First-principles data

Task: estimate the GGA-PBEsol result for Ba3Zr2NbO9 in P4/mmm.
Answer: mean atomic volume 14.3 Å³ per atom

Task: estimate the GGA-PBE result for ordered Hg0.25Mg0.75S in Cm (remark: doubtful).
Answer: harmonic average of the effective mass of holes over crystal directions 0.737 m_0

Task: estimate the MACE-MPA-0 (machine-learned potential) result for In2Al2P3Bi in Pm.
Answer: bulk elastic modulus 60 GPa

Q: What does GGA-PBE give for a sheet of GeBi2S4 (remark: doubtful: the gap is so narrow that the bands may be crossed or inverted)?
A: The calculated minimum direct band gap is 0.534 eV.

Task: estimate the GGA-PBEsol result for IrCo in R-3m (-2.4% uniaxial strain along [0001]).
Answer: mean density of states in a window of roughly ±0.4 eV centred on EF 1.218 states/eV per atom, maximum spin magnetic moment on a single atom 1.567 μB, strain energy 12.86 meV/atom and σ (uniaxial, tension positive) -13.28 GPa

Q: What does GGA-PBEsol give for Zn3SSe2 in P3m1 (+1% uniaxial strain along [1-100], other dimensions held)?
A: The harmonic average of the effective mass of holes over crystal directions is 0.256 m_0, the strain energy is 0.627 meV/atom and the σ (uniaxial, tension positive) is 1.155 GPa.

Experiment gives unstrained MgTa2O6 (trirutile, P42/mnm) a = 4.719, c = 9.2 Å.
Q: What does GGA-PBEsol give for MgTa2O6 in P42/mnm (+2.4% uniaxial strain along [001])?
A: The unit-cell parameter a is 4.695 Å, the c-axis length is 9.401 Å, the crystal density is 7.727 g/cm³, the mean distance to the closest neighbouring atom is 1.997 Å, the minimum first-shell coordination distance d_min of Ta is 1.983 Å and the first-shell Ta bond distance (max.) is 2.009 Å.

Task: estimate the GGA-PBE result for NiPdIn2 in C2/m (on the lattice of NiAuIn2).
Answer: mean density of states in a window of roughly ±0.4 eV centred on EF 0.474 states/eV per atom

Q: What does SevenNet-l3i5 (machine-learned potential) give for Ga2AlAs3 in P3m1?
A: The bulk elastic modulus is 61 GPa.

Q: What does PET-OMat-S (machine-learned potential) give for Cs4BiNbI12 in R-3m (remark: without LO-TO splitting)?
A: The ω_max(Γ) is 186 cm-1.

Task: estimate the DFT-LDA result for ordered Hg0.5Zn0.5S0.5Se0.5 in R3m (+3% biaxial strain in the (0001) plane).
Answer: mean atomic volume 23.9 Å³ per atom

Q: What does PET-OMat-S (machine-learned potential) give for hexagonal cadmium(II) selenide (+0.75% shear strain between [11-20] and [1-100])?
A: The strain energy is 0.076 meV/atom and the shear stress σs is 0.110 GPa.